{"formula": "AlAuNb₄", "sg": "No. 65", "xc": "r²SCAN", "bulk modulus [GPa]": 168}